Calculated properties

1. InGaZnO$_4$ in a low-density amorphous state at 5.53 g/cm³, O atom (bonded to 3 In and 1 Ga; 2.68 Å from the defect) at interstitial H (charge -1; as H on metal; nearest metals In at 2.0 Å, In at 2.0 Å, Zn at 2.4 Å, Zn at 2.9 Å and In at 3.1 Å): HSE06 on r2SCAN geometries (remark: such values missed their lab check; a learned potential made the glass; usually not the lowest form at this charge) oxygen-17 quadrupolar coupling C_Q -2.40 MHz